First-principles data

r2SCAN+rVV10//rev-vdW-DF2 predicts that the reaction AlH(acac)* → Al(acac)* + H* on Al/Sc-terminated Al3Sc(111) (acac: acetylacetonate) (remark: this method puts whole depositions too far uphill) has a surface reaction energy ΔE, each adsorbate in its own cell of -0.07 eV.
r2SCAN+rVV10//rev-vdW-DF2 gives Mo(NH<sub>2</sub>)F<sub>3</sub>* → Mo(NH)F<sub>3</sub>* + H* on the Mo/N-terminated β-Mo<sub>2</sub>N(001) surface (remark: this method puts whole depositions too far uphill; may include the slab's own magnetism) a surface reaction energy ΔE, each adsorbate in its own cell of 0.12 eV.
RPBE//rev-vdW-DF2 predicts that cyclo[CH<sub>2</sub>CH<sub>2</sub>CH<sub>2</sub>CHCH]* → cyclo[CH<sub>2</sub>CH<sub>2</sub>CHCHCH]* + H* on Rh(111) (remark: not checked against measurements) has a surface reaction energy ΔE, each adsorbate in its own cell of -0.02 eV.
rev-vdW-DF2 predicts that the reaction Co(cyclo[CCHCHCHCH])* → Co* + cyclo[CCHCHCHCH]* on Si-terminated CoSi2(111) (remark: this method puts whole depositions too far uphill) has a surface reaction energy ΔE, each adsorbate in its own cell of 0.50 eV.